Compound & System & Functional & Remark & Result \\
\hline
H/Si(100)-(2×1) (1 ML, one H per dimer atom) & surface Si atom (bonded to H and 2 Si, and to C of the adsorbate; 0.1 Å above the adsorbate-free surface's top heavy atom; one of 2 alike) beside reacted CO (inserted into a surface Si-Si bond), areal coverage of 0.85 per square nanometer & PBEsol ΔSCF on r²SCAN+rVV10 geometries & other products may be lower & Si 2p3/2 core ionization energy (relative to the vacuum level of the surface with no adsorbate, calibrated using one experimental peak) 104.23 eV; silicon 2p3/2 core-electron binding energy shift (ΔCEBE) from the same level in the substrate 0.24 eV \\
dried amorphous SiO$_{2}$ surface with strained, exposed Si and a free OH density of 1.4 nm⁻² & surface Si atom (bonded to H and 3 O; 1.5 Å below the adsorbate-free surface's top heavy atom) beside reacted SiH4 (split into SiH3 (on O) and H (on Si)), areal coverage of 0.69 per square nanometer & r²SCAN ΔSCF on r²SCAN+rVV10 geometries & its lab check passed, but had no case like this; one small patch, and a learned potential made the glass; the surface is metastable, as it has a lower form; other products may be lower & Si 2p3/2 core ionization energy (relative to the vacuum level of the surface with no adsorbate, calibrated using one experimental peak) 108.69 eV; silicon 2p3/2 core-electron binding energy shift (ΔCEBE) from the same level in the substrate -0.12 eV; Si 2p3/2 XPS shift due to initial-state effects, measured from the substrate's own peak -0.07 eV; Si 2p3/2 final-state shift vs. the substrate line -0.05 eV \\